Computed values

- rhombohedral aluminium sulphide (Al₂S₃) [R3̄c], at 300 kelvin: r²SCAN third- to second-order force ratio F_3/F_2 in percent at classical thermal displacements 15, 100 × τ_4ph⁻¹/τ_total⁻¹ for heat-carrying modes 5, coherences' conductivity κ_C as a percentage of total lattice thermal conductivity 5
- monoclinic Na₂Cu₂ZrS₄ [C2/m], at 300 kelvin: r²SCAN third- to second-order force ratio F_3/F_2 in percent at classical thermal displacements 23, 100 × τ_4ph⁻¹/τ_total⁻¹ for heat-carrying modes 18, coherences' conductivity κ_C as a percentage of total lattice thermal conductivity 14
- orthorhombic FeAlTiO₅ [Cmc2₁], at 300 kelvin: r2SCAN+U third- to second-order force ratio F_3/F_2 in percent at classical thermal displacements 13, 100 × τ_4ph⁻¹/τ_total⁻¹ for heat-carrying modes 9, coherences' conductivity κ_C as a percentage of total lattice thermal conductivity 7
- BeAs2 [C2/c], at 600 K: r²SCAN third- to second-order force ratio F_3/F_2 in percent at classical thermal displacements 21, 100 × τ_4ph⁻¹/τ_total⁻¹ for heat-carrying modes 12, coherences' conductivity κ_C as a percentage of total lattice thermal conductivity 1